Computed values

| Formula | Symmetry | System | Method | Remark | Result |
|---|---|---|---|---|---|
| CuGeF$_{4}$ | C2/c | at 6 GPa | AM05 | - | magnetic moment per atom 0.17 μ_B/atom |
| V$_{3}$Mo$_{2}$Cr$_{4}$ | P-3m1 | at 10 GPa | DFT (PBEsol) | - | DOS within ~0.2 eV of E$_{F}$ 0.546 states/eV per atom |
| Ni$_{2}$Cu$_{7}$Sn$_{3}$ | P3m1 | - | DFT-LDA | - | DOS within ~0.4 eV of E$_{F}$ 0.321 states/eV per atom |
| WNbSeTe3 | P3m1 | - | TM | - | DOS within ~0.4 eV of E$_{F}$ 0.497 states/eV per atom |
| SrGa$_{6}$ | Pm-3m | - | r2SCAN meta-GGA | - | formation enthalpy -0.01 eV atom⁻¹ |
| GdSc$_{2}$ZnN | P4/mmm | at 10 GPa | PBEsol+SOC | - | magnetic moment per atom 1.47 μ_B/atom |
| Sc$_{2}$CoAs | Amm2 | +1.2% biaxial strain in the (010) plane | DFT (PBEsol) | - | atomic volume 17.0 Å³/atom |
| PbCd4S5 | Imm2 | - | mTASK | - | hole effective mass (harmonic mean over directions) 2.058 mₑ |
| V5MnFe4 | P4/mmm | - | r2SCAN meta-GGA | doubtful | a-axis lattice constant 2.952 angstrom; lattice constant c 14.80 angstrom; density ρ 6.865 g/cm^3; average nearest-neighbor distance 2.551 angstrom |
| Cu$_{2}$CdSnSe$_{3}$Te | Aem2 | - | BEEF-vdW | doubtful: it includes the strain energy of another functional's geometry | energy per atom referenced to the Cm atomic arrangement 0.749 meV atom⁻¹ |
| AgCd$_{2}$AlS$_{4}$ | I-42m | - | HSE06 hybrid DFT | - | calculated direct band gap 2.540 eV; Hill-averaged shear modulus G$_{H}$ 20.26 GPa; Hill Young's modulus E$_{H}$ 54.84 GPa; elastic stiffness constant C$_{11}$ 80.13 GPa; elastic stiffness constant C$_{12}$ 54.02 GPa; elastic stiffness constant C$_{13}$ 54.41 GPa |
| PbSiGe2 | Pmm2 | - | r2SCAN meta-GGA | - | density ρ 6.039 g/cm^3; average nearest-neighbor distance 2.515 angstrom; a-axis lattice constant 4.170 angstrom; cell parameter along the b axis 4.174 angstrom; lattice constant c 12.02 angstrom; mean bond length between the Pb site and its 4 nearest neighbours 2.667 angstrom |
| hexagonal chromium disilicide | - | -1% uniaxial strain along [11-20] | PET-MAD-S 1.6 (machine-learned potential) | - | total energy per atom referenced to zero strain 1.367 meV atom⁻¹; uniaxial stress (tension positive) -3.775 GPa |
| NpAu$_{2}$Si$_{2}$ | I4/mmm | - | DFT (PBEsol) | - | formation enthalpy -0.21 eV atom⁻¹ |
| ZnGaAlO$_{4}$ | I-4 | - | DFT (PBEsol) | - | atomic volume 12.4 Å³/atom |
| Cr$_{4}$SnS$_{8}$ | F-43m | spins parallel | DFT (PBEsol) | - | a-axis lattice constant 9.989 angstrom; density ρ 3.886 g/cm^3; average nearest-neighbor distance 2.366 angstrom |